Simulation summary

an O vacancy with added Se near the interface of amorphous Al2O3 on amorphous InGaZnO4 (0.2 Å into the amorphous InGaZnO4 from interface 1) was studied in DFT (r2SCAN) (remark: one site in one model; a lower structure may be missing; the passivant doesn't stay bonded at the defect; includes a wider rearrangement of the stack; an unsure charge correction; its depth differs with its charge; not checked against measurements), where its Eb(Se) at EF = EV of a-InGaZnO4 (vs. free Se atom, Eb > 0 means bound) equals 5.04 eV.